Calculated properties

Calculations on W5Co3Pt2 (space group P4/mmm) (+1.5% shear strain between [001] and [100]) with PET-OMat-S (machine-learned potential) yield a strain energy per atom of 1.603 meV per atom and a shearing stress (τ) of 2.428 GPa.
Calculations on AlGaN2 (space group P3m1) (biaxially strained by +2% in the (11-20) plane) with DFT (PBEsol) yield a strain energy per atom of 10.65 meV per atom and an average in-plane stress (σxx + σyy)/2 (tensile > 0) of 7.808 GPa.